Computed values

| Formula | Symmetry | Functional | Result |
|---|---|---|---|
| Zr2TiPd | P4/mmm | r2SCAN | Zr 4d orbital occupancy per atom 3.1; DOS-weighted average of E − EF over occupied Zr 4d states -1.77 eV; Ti 3d orbital occupancy per atom 2.9; DOS-weighted average of E − EF over occupied Ti 3d states -1.11 eV; Pd 4d orbital occupancy per atom 9.2; DOS-weighted average of E − EF over occupied Pd 4d states -3.87 eV |
| Ca2NiCuAs2 | P-6m2, hexagonal | r2SCAN | Ni 3d orbital occupancy per atom 9.0; DOS-weighted average of E − EF over occupied Ni 3d states -1.31 eV; Cu 3d orbital occupancy per atom 9.8; DOS-weighted average of E − EF over occupied Cu 3d states -3.16 eV; As 4s orbital occupancy per atom 1.7; DOS-weighted average of E − EF over occupied As 4s states -11.14 eV |
| Ca2BiMnO6 | P21/m, monoclinic | r2SCAN+U | O 2p orbital occupancy per atom 5.1; band center ε_2p − E_VBM of occupied O states -2.80 eV |
| Au4Sb | Imma, orthorhombic | r2SCAN | Au 5d orbital occupancy per atom 9.7; DOS-weighted average of E − EF over occupied Au 5d states -4.41 eV; Sb 5s orbital occupancy per atom 1.9; DOS-weighted average of E − EF over occupied Sb 5s states -9.27 eV; Sb 5p orbital occupancy per atom 3.4; DOS-weighted average of E − EF over occupied Sb 5p states -4.15 eV |
| Hf2TiAlC | P4/mmm, tetragonal | r2SCAN | C 2p orbital occupancy per atom 3.4; DOS-weighted average of E − EF over occupied C 2p states -3.87 eV |
| Sc2TiO5 | Pnma, orthorhombic | r2SCAN | Sc 3d orbital occupancy per atom 1.1; band center ε_3d − E_VBM of occupied Sc states -2.41 eV; Ti 3d orbital occupancy per atom 2.0; band center ε_3d − E_VBM of occupied Ti states -3.05 eV; O 2p orbital occupancy per atom 4.9; band center ε_2p − E_VBM of occupied O states -2.02 eV |
| Sc4As2PS | P2/m | r2SCAN | P 3p orbital occupancy per atom 4.1; DOS-weighted average of E − EF over occupied P 3p states -3.33 eV; S 3p orbital occupancy per atom 4.8; DOS-weighted average of E − EF over occupied S 3p states -5.12 eV |
| Ag3Br2Cl2 | P-1 | r2SCAN+rVV10 | Ag 4d orbital occupancy per atom 9.8; DOS-weighted average of E − EF over occupied Ag 4d states -2.85 eV; Br 4p orbital occupancy per atom 5.4; DOS-weighted average of E − EF over occupied Br 4p states -2.58 eV; Cl 3p orbital occupancy per atom 5.5; DOS-weighted average of E − EF over occupied Cl 3p states -3.31 eV |
| Lu2Zr2O7 | C2/m, monoclinic | r2SCAN | O 2p orbital occupancy per atom 4.9; band center ε_2p − E_VBM of occupied O states -1.73 eV |
| Sn2VF6 | C2/m, monoclinic | r2SCAN+U+rVV10 | Sn 5s orbital occupancy per atom 1.7; band center ε_5s − E_VBM of occupied Sn states -5.63 eV; Sn 5p orbital occupancy per atom 0.9; band center ε_5p − E_VBM of occupied Sn states -6.13 eV; V 3d orbital occupancy per atom 3.4; band center ε_3d − E_VBM of occupied V states -0.84 eV |
| La2ZnIn3 | Fmmm, orthorhombic | r2SCAN | In 5s orbital occupancy per atom 1.1; DOS-weighted average of E − EF over occupied In 5s states -5.85 eV; In 5p orbital occupancy per atom 2.3; DOS-weighted average of E − EF over occupied In 5p states -2.09 eV |
| Zn3CoAl8O16 | P-4m2 | r2SCAN+U | O 2p orbital occupancy per atom 5.2; band center ε_2p − E_VBM of occupied O states -3.43 eV |
| La2MgCoAl | P4/mmm, tetragonal | r2SCAN | Al 3p orbital occupancy per atom 2.3; DOS-weighted average of E − EF over occupied Al 3p states -1.99 eV |
| C12H10CdCl2N2O6 | P21/c, monoclinic | r2SCAN+rVV10 | C 2p orbital occupancy per atom 2.6; band center ε_2p − E_VBM of occupied C states -5.00 eV; O 2p orbital occupancy per atom 4.9; band center ε_2p − E_VBM of occupied O states -3.04 eV; Cl 3p orbital occupancy per atom 5.0; band center ε_3p − E_VBM of occupied Cl states -2.72 eV |
| Pa3TeI7 | P3m1 | r2SCAN+rVV10 | Pa 6d orbital occupancy per atom 2.6; Pa 5f orbital occupancy per atom 1.8; band center ε_5f − E_VBM of occupied Pa states -0.80 eV; Te 5s orbital occupancy per atom 1.7; band center ε_5s − E_VBM of occupied Te states -10.75 eV; Te 5p orbital occupancy per atom 4.2 |
| FeV2O6 | P-1, triclinic | r2SCAN+U | Fe 3d orbital occupancy per atom 6.1; band center ε_3d − E_VBM of occupied Fe states -3.74 eV; V 3d orbital occupancy per atom 2.9; band center ε_3d − E_VBM of occupied V states -4.95 eV; O 2p orbital occupancy per atom 4.8; band center ε_2p − E_VBM of occupied O states -4.23 eV |
| CeEr3S6 | P21/m, monoclinic | r2SCAN | Ce 5d orbital occupancy per atom 1.7; Ce 4f orbital occupancy per atom 1.2; band center ε_4f − E_VBM of occupied Ce states -0.24 eV; Er 5d orbital occupancy per atom 1.8; S 3p orbital occupancy per atom 4.7; band center ε_3p − E_VBM of occupied S states -3.05 eV |
| Ti3TaMo | C2/m | r2SCAN | Ti 3d orbital occupancy per atom 2.9; DOS-weighted average of E − EF over occupied Ti 3d states -1.24 eV; Ta 5d orbital occupancy per atom 4.1; DOS-weighted average of E − EF over occupied Ta 5d states -1.74 eV; Mo 4d orbital occupancy per atom 5.6; DOS-weighted average of E − EF over occupied Mo 4d states -1.84 eV |
| PuZrF6 | R-3m | r2SCAN+U | F 2p orbital occupancy per atom 5.5; band center ε_2p − E_VBM of occupied F states -8.34 eV |
| Rb(HF)(H2PO4) | Pna21 | r2SCAN | Rb 4p orbital occupancy per atom 6.0; band center ε_4p − E_VBM of occupied Rb states -7.62 eV; H 1s orbital occupancy per atom 0.3; band center ε_1s − E_VBM of occupied H states -7.05 eV; P 3p orbital occupancy per atom 1.1; band center ε_3p − E_VBM of occupied P states -4.86 eV |
| AgC2N5 | P21/c, monoclinic | r2SCAN | Ag 4d orbital occupancy per atom 9.8; band center ε_4d − E_VBM of occupied Ag states -1.73 eV; C 2p orbital occupancy per atom 2.2; band center ε_2p − E_VBM of occupied C states -5.61 eV; N 2p orbital occupancy per atom 3.2; band center ε_2p − E_VBM of occupied N states -4.54 eV |
| CaAu2Ge2 | I4/mmm, tetragonal | r2SCAN | Au 5d orbital occupancy per atom 9.7; DOS-weighted average of E − EF over occupied Au 5d states -5.14 eV; Ge 4s orbital occupancy per atom 1.6; DOS-weighted average of E − EF over occupied Ge 4s states -9.01 eV; Ge 4p orbital occupancy per atom 3.3; DOS-weighted average of E − EF over occupied Ge 4p states -3.62 eV |
| Ti2TaBi | P4/mmm, tetragonal | r2SCAN | Bi 6p orbital occupancy per atom 3.6; DOS-weighted average of E − EF over occupied Bi 6p states -3.91 eV |
| TaCu5Zn4 | P4/mmm | r2SCAN | Ta 5d orbital occupancy per atom 4.2; DOS-weighted average of E − EF over occupied Ta 5d states -2.23 eV; Cu 3d orbital occupancy per atom 9.8; DOS-weighted average of E − EF over occupied Cu 3d states -3.41 eV; Zn 3d orbital occupancy per atom 10; DOS-weighted average of E − EF over occupied Zn 3d states -7.71 eV |
| MnRuRhSi | F-43m, cubic | r2SCAN | Mn 3d orbital occupancy per atom 5.6; DOS-weighted average of E − EF over occupied Mn 3d states -2.96 eV; Ru 4d orbital occupancy per atom 7.6; DOS-weighted average of E − EF over occupied Ru 4d states -2.91 eV; Rh 4d orbital occupancy per atom 8.4; DOS-weighted average of E − EF over occupied Rh 4d states -3.48 eV |
| La2SnSi2 | Cmmm | r2SCAN | La 5d orbital occupancy per atom 2.2; DOS-weighted average of E − EF over occupied La 5d states -2.33 eV; La 4f orbital occupancy per atom 0.2; DOS-weighted average of E − EF over occupied La 4f states -1.55 eV; Sn 5s orbital occupancy per atom 1.5; DOS-weighted average of E − EF over occupied Sn 5s states -7.02 eV |
| Li2CrVO4 | P2/m | r2SCAN+U | Cr 3d orbital occupancy per atom 4.1; band center ε_3d − E_VBM of occupied Cr states -3.21 eV; V 3d orbital occupancy per atom 3.2; band center ε_3d − E_VBM of occupied V states -2.68 eV; O 2p orbital occupancy per atom 5.1; band center ε_2p − E_VBM of occupied O states -4.50 eV |
| La3Ag2Ga | P4/mmm, tetragonal | r2SCAN | La 5d orbital occupancy per atom 2.2; DOS-weighted average of E − EF over occupied La 5d states -1.79 eV; La 4f orbital occupancy per atom 0.1; DOS-weighted average of E − EF over occupied La 4f states -1.36 eV; Ag 4d orbital occupancy per atom 9.7; DOS-weighted average of E − EF over occupied Ag 4d states -5.08 eV |
| Sc2GeO5 | C2/c | r2SCAN | Sc 3d orbital occupancy per atom 1.1; band center ε_3d − E_VBM of occupied Sc states -2.33 eV; Ge 4s orbital occupancy per atom 0.5; band center ε_4s − E_VBM of occupied Ge states -6.60 eV; Ge 4p orbital occupancy per atom 0.9; band center ε_4p − E_VBM of occupied Ge states -3.78 eV |
| Ti5IrZn4 | P4/mmm | r2SCAN | Ti 3d orbital occupancy per atom 3.1; DOS-weighted average of E − EF over occupied Ti 3d states -1.83 eV; Ir 5d orbital occupancy per atom 8.0; DOS-weighted average of E − EF over occupied Ir 5d states -3.93 eV; Zn 3d orbital occupancy per atom 9.9; DOS-weighted average of E − EF over occupied Zn 3d states -7.50 eV |
| SrFeNiAs2 | I-4m2 | r2SCAN | As 4p orbital occupancy per atom 4.2; DOS-weighted average of E − EF over occupied As 4p states -3.71 eV |
| MgCd2PuO6 | R3, rhombohedral | r2SCAN+U | Cd 4d orbital occupancy per atom 9.9; band center ε_4d − E_VBM of occupied Cd states -6.96 eV; Pu 6d orbital occupancy per atom 1.7; band center ε_6d − E_VBM of occupied Pu states -3.84 eV; Pu 5f orbital occupancy per atom 4.7; band center ε_5f − E_VBM of occupied Pu states -1.95 eV |